compound, system, method, remark, number of contacts per unit area between film Al and electrode Re atoms [per nm²], minimum Al(film)–Re(electrode) interatomic distance d_min [Å], mean separation of film Al and electrode Re atoms in contact across the interface [Å]
wurtzite AlN(0001) sandwiched between short-circuited Re(0001) electrodes, "8 cation planes thick, hcp Re strained to fit the film, abrupt single-domain model, at the interface that the polarization points toward", r²SCAN+rVV10, not checked against measurements, 24.0, 2.73, 2.91